formula & space group & theory & imaginary part of the dielectric constant due to interband transitions at 0.5 eV & imaginary part of the dielectric constant due to interband transitions at 0.75 eV & imaginary part of the dielectric constant due to interband transitions at 1 eV & imaginary part of the dielectric constant due to interband transitions at 1.25 eV & imaginary part of the dielectric constant due to interband transitions at 1.5 eV & imaginary part of the dielectric constant due to interband transitions at 2 eV \\
\hline
ScAgSn & P$\bar{6}$2m & r²SCAN & 22 & 22 & 30 & 27 & 23 & 23 \\